{"formula": "Cd2InTlF4Cl2", "sg": "I4mm", "case": "at 4 gigapascals", "xc": "PBEsol", "remark": "without LO-TO splitting", "highest zone-center phonon frequency [cm⁻¹]": 452}
{"formula": "intermetallic IrRh3", "sg": "Cmmm", "xc": "HSE06", "calculated band gap [eV]": 0.00}
{"formula": "Ga2PN", "sg": "P4/mmm", "xc": "HSE06", "lowest optical phonon at the zone centre (negative if imaginary) [cm⁻¹]": -262.9}
{"formula": "zinc-blende mercury(II) telluride", "case": "+2.4% (001) biaxial strain", "xc": "PET-MAD-S 1.6+D3(BJ) (machine-learned potential)", "lowest optical phonon at the zone centre (negative if imaginary) [cm⁻¹]": 99.91, "mean lattice thermal conductivity at 300 K [W/(m K)]": 1.829, "lattice thermal conductivity across the c axis at 300 K [W/(m K)]": 1.906, "lattice thermal conductivity along the c axis at 300 K [W/(m K)]": 1.677, "mean lattice thermal conductivity at 300 K with a single isotope of each element [W/(m K)]": 1.837, "measured": "HgTe (F-43m): thermal conductivity = 2 W/(m K) (298 K, undoped); unstrained HgTe (F-43m): thermal conductivity = 2.1 W/(m K) (293 K); unstrained HgTe (sphalerite, F-43m): thermal conductivity = 2 W/(m K) (300 K)"}